Simulation summary

At the r2SCAN meta-GGA level, TiAl in P4/nmm (-1% uniaxial strain along [100]) shows a lattice constant c of 8.194 Å, a density of 3.825 g/cm³, a mean distance to the nearest neighbour of 2.803 Å, a shortest distance from Al to its first shell of neighbours of 2.803 Å, a longest distance from Al to its first shell of neighbours of 2.840 Å and a mean transverse strain of 0.264 %. As measured, unstrained TiAl (P4/mmm) has a density of 3.9 g/cm³.